amorphous InGaZnO4 of low density (5.53 g/cm³), O atom (neighbours Ga at 1.82 Å (which has 4 O), Ga at 1.82 Å (3 O), In at 2.16 Å (6 O); 3.1 Å from the defect) at an O vacancy with one H 2.3 Å away (charge 0; as H on metal; the missing O was bonded to 1 Ga and 2 Zn; the metals nearest to the vacant site are Ga at 1.6 Å, Zn at 2.0 Å, Zn at 2.7 Å, Ga at 3.0 Å and Ga at 3.7 Å) by HSE06 on r2SCAN geometries (remark: a learned potential made the glass; the structure isn't a minimum in HSE06; it may ionize in a larger cell; this form is never the stable one in HSE06) => net s spin on the atom (in its PAW sphere) 0.006 electrons, net p spin on the atom (in its PAW sphere) 0.035 electrons